Simulation summary

NiIrMo$_{2}$Si$_{2}$ (F$\bar{4}$3m, no. 216) by r2SCAN => atomic volume 15.4 A^3/atom